MoN2 (P63/mmc), Nb substituting for Mo, 1 in 8 by PBE (remark: doubtful: it includes the strain energy of another functional's geometry) => ΔE_sub -0.45 eV
Zr₂Sn₂S₄Te₃Se, freestanding sheet by WC (remark: doubtful: it includes the strain energy of another functional's geometry) => alloy formation energy referenced to the corresponding ZrSnS₂Se₂ and ZrSnS₂Te₂ sheets 1.128 meV atom⁻¹
TiVCo₂Si₂ (#31), Si_Co⁰ (site 2 of 2), 24-atom simulation cell by PBE => density of states within about 0.4 eV of the Fermi energy 0.739 states/eV per atom
MoRu3 (P63/mmc), neutral Ru vacancy, 24-atom cell by PBEsol => density of states within about 0.4 eV of the Fermi energy 1.004 states/eV per atom
SnSi7C8 (Cm) by PBEsol => calculated maximum gap around the Fermi energy 1.515 eV, calculated ε(lowest unoccupied) − ε(highest occupied) 1.515 eV
(110) MnCoB₄ surface (#25), thickness t = 9.4 Å by PBE (remark: doubtful) => density of states within about 0.2 eV of the Fermi energy 0.394 states/eV per atom
In6TeS2Se3, sheet by revPBE => calculated band gap 1.52 eV
Au (gold), (111)-oriented surface, thickness t = 21.2 Å by r2SCAN+D3(BJ) => density of states within about 0.2 eV of the Fermi energy 0.278 states/eV per atom
Mg3ZnSe3Te (P1) by LDA => density 4.011 g/cm3, mean nearest-neighbour (NN) spacing 2.503 angstrom, a-axis length 7.993 angstrom, b-axis length 8.017 angstrom, length of lattice vector c 8.392 angstrom, average distance from Zn to its 4 nearest neighbors 2.499 angstrom
NaLi₇O₄ (#215) by PBEsol => calculated maximum gap around the Fermi energy 4.325 eV, calculated ε(lowest unoccupied) − ε(highest occupied) 4.325 eV
(110) hafnium nickel tin half-Heusler surface, thickness t = 6.5 Å by MACE-MPA-0 (machine-learned potential) => γ_surf 1.63 J/m²
ZnSiN₂ (zinc silicon nitride) (#160), Nᵢ⁰, 28-atom simulation cell by PBEsol => largest host-atom relaxation distance 0.751 angstrom
wurtzite ZnS (P63mc), (10-10) surface, 13.1 Å film by PBE+D3(BJ) => ionisation energy 5.95 eV [expt.: ZnS (phase not stated): ionisation energy 7.5 eV (photothreshold)]
BeZnO₂ (#156), Cd_Zn, 1/9 substitution by MACE-MPA-0+D3(BJ) (machine-learned potential) => ΔE_sub 1.77 eV
wurtzite MgTe (P63mc), (10-10) surface, 11.9 Å film by HSE06@PBE => ionisation energy 6.34 eV
SrCaPbSnO₆ (#8) by PBE => density 6.416 g/cm3, mean nearest-neighbour (NN) spacing 2.169 angstrom, a-axis length 10.09 angstrom, b-axis length 5.877 angstrom, length of lattice vector c 5.853 angstrom, lattice parameter β (conventional cell) 124.9 °
HfZr3SSe7 (P3m1), neutral Se interstitial, 36-atom cell, from the pure elements by MACE-MPA-0+D3(BJ) (machine-learned potential) => ΔE_f 1.07 eV
K₅Sr₂P₃ (#139) by PBE => atomic volume 34.4 Å3/atom
HfNbN₂ (#187) by PET-OMat-S (machine-learned potential) => lowest optical-branch frequency at the BZ center (negative for an imaginary mode) 139.5 cm^-1
(100) ε-Cu₃Sn surface (#59), thickness t = 6.4 Å by PBEsol+D3(BJ) => vacuum work function 4.68 eV
YTeF (P4/nmm), (100) surface, 6.1 Å film by PET-MAD-S 1.6 (machine-learned potential) => γ_surf 0.73 J/m²
Sc₃InGa₂N₆ (#8) by PBEsol (remark: doubtful) => static dielectric constant 51.4
(110) SnSiO₄ surface (#20), thickness t = 5.3 Å by PBE => mean nearest-neighbour (NN) spacing 1.712 angstrom, vertical distance between the film's topmost and bottommost nuclei 2.980 angstrom, shortest interatomic contact 1.619 angstrom
(110) TiSnS₄ surface (#74), thickness t = 10.0 Å by PBE (remark: doubtful: it includes the strain energy of another functional's geometry) => γ_surf 0.21 J/m²
HfZrO₄ (HZO) (#7) by RPBE (remark: doubtful: it includes the strain energy of another functional's geometry) => energy of mixing ΔE_mix (reference states: HfO₂ and ZrO₂, both in space group Pca21) -0.021 meV atom⁻¹
InGa2As3 (Imm2), Ge substituting for As (next to 3 Ga and 1 In), 1 in 15 by PBEsol => ΔE_sub 1.09 eV
A15 trichromium silicide, Vac_Si⁰, 32-atom simulation cell by r2SCAN => density of states within about 0.4 eV of the Fermi energy 0.651 states/eV per atom
AgCuNiSn (F-43m), (110) surface, 4.4 Å film by r2SCAN => γ_surf 0.94 J/m²
nickeline (nickel arsenide), (112̄0)-oriented surface, thickness t = 3.6 Å by PBEsol => density of states within about 0.4 eV of the Fermi energy 0.550 states/eV per atom
BAs (boron arsenide), freestanding sheet by HSEsol (remark: doubtful: differences from other cells or methods may come from unequal k-meshes, smearings or other settings) => calculated maximum gap around the Fermi energy 1.169 eV, calculated ε(lowest unoccupied) − ε(highest occupied) 1.169 eV
(010) SnGe₂ surface (#44), H-terminated 19.3 Å slab by PBE => vacuum work function 4.40 eV
Ga5PAs4 (R3m), (11-20) surface, 7.9 Å film by LAK (remark: doubtful: it includes the strain energy of another functional's geometry) => γ_surf 0.71 J/m²